{"formula": "In2GaSe3", "case": "sheet, -0.5% uniaxial strain along a shortest lattice vector", "xc": "DFT (PBEsol)", "E(ε) − E(0) [meV/atom]": 0.165, "uniaxial membrane stress (negative in compression) [N/m]": -0.284}
{"formula": "SnZrO3", "sg": "R3m, rhombohedral", "case": "(0001) biaxial strain, ε = -1%", "xc": "PET-MAD-S 1.6+D3(BJ) (machine-learned potential)", "E(ε) − E(0) [meV/atom]": 2.416, "average in-plane stress (tensile positive) [GPa]": -2.677}